PET-MAD-S 1.6 (machine-learned potential) gives Cu [Fm-3m] a bulk modulus of 132 GPa. When it is measured, the bulk modulus is 133 GPa (fcc).

DFT-PBEsol predicts that Ba2Sc2Sn2O [I4/mmm] has a reflectance at 589 nm of 43.12 %, an extinction coefficient at 589 nm of 2.295, a refractive index at 193 nm of 1.053, an extinction coefficient at 193 nm of 1.669 and a lowest optical phonon at the zone centre (negative if imaginary) of 67.00 cm⁻¹.

DFT-r2SCAN gives Be2Sn2P3Sb [C2] a mean electron effective mass of 0.34 electron masses.

vdW-DF predicts that cubic ScBiO3 [Pm-3m, No. 221] has a calculated band gap of 0.85 eV.